First-principles data

compound & system & functional & overall barrier (without zero-point energy) [eV] \\
\hline
inward diffusion of C at the Ta(110) surface & 1.6 C atoms/nm², from its most stable site on the surface to that up to 2.15 Å deep & RPBE on rescaled rev-vdW-DF2 geometries & 1.35 \\
inward diffusion of O at the Al(111) surface & 2.0 O atoms/nm², from its most stable site on the surface to that up to 2.15 Å deep & RPBE on rescaled rev-vdW-DF2 geometries & 1.87 \\